{"compound": "C6H10O2S", "space_group": "Pnma", "method": "r²SCAN+rVV10", "C 2p PDOS per atom integrated over occupied states": 3.1, "C 2p-band center vs. VBM (occupied states) [eV]": -3.67, "H 1s PDOS per atom integrated over occupied states": 0.7, "H 1s-band center vs. VBM (occupied states) [eV]": -4.30, "O 2p PDOS per atom integrated over occupied states": 4.8, "O 2p-band center vs. VBM (occupied states) [eV]": -2.65}
{"compound": "BP2H5", "space_group": "P1", "method": "r²SCAN+rVV10 shifted to the HSE06 gap", "long-wavelength refractive index": 1.99, "high-frequency dielectric constant": 3.94, "refractive index at 589 nm": 2.05, "long-wavelength Δn": 0.210, "optical birefringence at 589 nm": 0.248, "Abbe number": 23}
{"compound": "ordered Zr0.5Ti0.5Cu", "space_group": "P4/mmm", "method": "DFT-r2SCAN", "mean Bader charge on zirconium atoms [e]": 1.20, "mean Bader charge on titanium atoms [e]": 1.27, "mean Bader charge on copper atoms [e]": -1.23}
{"compound": "Nb2Ru3Sn2", "space_group": "R3m", "method": "DFT-r2SCAN", "hole effective mass in the ab plane [m0]": 1.0, "m*h,∥c [m0]": 0.51}